DFT results

Within r2SCAN meta-GGA, a silicon monovacancy near the interface of Si3N4 with the (001) face of silicon (d_int = 3.8 Å (in Si, from interface #1)) (remark: one site in one model; one charge is only metastable; includes a wider rearrangement of the stack; the same calculation in HSE06 missed its lab check) is found to have a transition level above valence band of Si (+2/+1) of -0.04 eV.
Within HSE06 hybrid DFT, an interfacial O vacancy in the SiO2/Si(001) model 3 (at a depth of 2.7 Å in amorphous SiO2 from interface 1, 2-fold coordinated by Si) (remark: one site in one model; one charge is only metastable; this method missed its lab check) is found to have a transition level above valence band of Si (+1/0) of -3.21 eV, a transition level below conduction band of Si (+1/0) of 4.34 eV, a transition level above valence band of amorphous SiO2 (+1/0) of 0.38 eV and a transition level below conduction band of amorphous SiO2 (+1/0) of 7.09 eV.
near-interface H interstitial in Si4O5N2/Si(001) (bonded to 1 N (charge +1) or 1 Si (charge -1), 0.5 Å into Si from interface 2) was studied in HISS (remark: one site in one model; its depth differs with its charge; the same calculation in HSE06 missed its lab check), where its transition level above valence band of Si (+1/-1) equals 1.37 eV.
Within HISS, near-interface V_O in a HfO2/SiO2/Si(001) heterostructure (2.2 Å deep in a-SiO2 from interface 1 with the top (001) surface of Si, 2-fold Si-coordinated site) (remark: one site in one model; one charge is only metastable; not converged with the cell's size; the same calculation in HSE06 missed its lab check) is found to have a transition level above valence band of Si (+2/+1) of -0.68 eV, a transition level above valence band of Si (+2/0) of -0.78 eV and a transition level above valence band of Si (+1/0) of -0.87 eV.